Computed values

r²SCAN run on orthorhombic CuAu6In (#38) finished: mean Bader basin volume V_Bader of Cu = 12.0 Å^3, mean Bader basin volume V_Bader of Au = 18.6 Å^3, mean Bader basin volume V_Bader of In = 15.2 Å^3
r²SCAN run on tetragonal ZrTi2CuN (#123) finished: net spin moment = 0.00 μB/atom